Simulation summary

[DFT (r2SCAN)] Zn₅CdS₄Te₂ (R3, #146): lowest ω_opt(Γ) (< 0 if imaginary) = 53.50 cm^-1
[MACE-MPA-0 (machine-learned potential)] PtRe₃S₄Te₄ (R3m, #160): lowest ω_opt(Γ) (< 0 if imaginary) = 55.88 cm^-1
[DFT (r2SCAN)] tetragonal MgF₂, (110) biaxial strain, ε∥ = +3%, ε⊥ = 0: lowest ω_opt(Γ) (< 0 if imaginary) = 105.2 cm^-1, mean clamped-ion dielectric constant = 1.940, isotropically averaged refractive index n(λ → ∞) = 1.393; vs observed: unstrained MgF2 (rutile, P42/mnm): electronic permittivity = 1.9, refractive index = 1.378
[SevenNet-l3i5 (machine-learned potential)] Pb₄SnCGe₄ (I4̄m2, #119): lowest ω_opt(Γ) (< 0 if imaginary) = 20.45 cm^-1